compound  space group  case  theory  remark  result
bcc W Σ13(510)[001] symmetric tilt GB with O solute  -  interstitial, 3.91 solute atoms per nm²  PBEsol + SOC + Landauer transport  the same calculation in r2SCAN missed its lab check on pure metals' clean boundaries; may not be converged  additional specific resistance due to the solute 0.749 fΩ m²; areal resistance 1.69 fΩ m²; electron reflection coefficient R (mean) 57.9 %; Landauer conductance per unit area 0.3424 ×10¹⁵ S/m²
amorphous In-Ga-O with In:Ga = 3:1  -  Ga atom (bonded to 4 O; to 5 O without the defect; 2.35 Å from the defect) at an O vacancy (charge 0; the missing O was bonded to 2 In and 2 Ga; nearest metals Ga at 1.7 Å, In at 2.3 Å, Ga at 2.4 Å, In at 2.5 Å and Ga at 3.5 Å)  DFT (r2SCAN)  such values missed their lab check; a learned potential made the glass; the structure isn't a minimum in HSE06; it may ionize in a larger cell  C_Q (e²qQ/h) of ⁷¹Ga 15.9 MHz; electric field gradient asymmetry parameter 0.60
baddeleyite (ZrO<sub>2</sub>)  -  Mg–Y defect pair (MgZr–YZr), in its lowest form at each charge  DFT (r2SCAN)  its two charges lie on unlike sites or axes; not checked against measurements  E(-/0) - E<sub>VBM</sub> 0.47 eV; pressure coefficient of the energy separation from the VBM up to the (0/-1) level 7 meV/GPa; pressure coefficient of the depth of the (0/-1) charge transition level below the conduction band edge -6 meV/GPa
monoclinic GaAl<sub>7</sub>N<sub>8</sub>  Cm  substitutional B impurity at the Al site (BAl), an ordered alloy, on the 4b site with 4 N neighbours at a mean 1.89 Å  hybrid DFT (HSE06)  -  minimum B–N interatomic distance in charge state +1 1.52 Å; distance of the B atom from the lattice site, charge +1 0.51 Å